DFT results

## Ba2PbThO6 (Fm-3m)
r²SCAN results
ΔE_f: -2.8 eV atom⁻¹

## YRhP (P6_3/mmc)
GGA-PBE results
ΔE_f: -1.3 eV atom⁻¹